{"formula": "ScGaAl2N4", "sg": "#65", "case": "+1.5% uniaxial deformation along [100]", "xc": "TM", "strain energy [meV per atom]": 2.430, "axial stress under uniaxial loading (tensile positive) [GPa]": 5.622}
{"formula": "SrLaAg2P2", "sg": "P-3m1", "xc": "r²SCAN", "remark": "without LO-TO splitting", "top zone-centre optical mode [1/cm]": 261}
{"formula": "CuAg2C3N3S3", "sg": "#8", "xc": "r²SCAN", "lattice parameter a [angstrom]": 7.083, "b [angstrom]": 12.26, "c-axis length [angstrom]": 6.063, "mass per unit volume [g cm⁻³]": 3.058, "mean NN distance [angstrom]": 1.519, "β angle of the conventional unit cell [°]": 110.7}
{"formula": "MgHgSe2", "sg": "#122", "xc": "GGA-PBEsol", "ΔHf [eV per atom]": -0.7}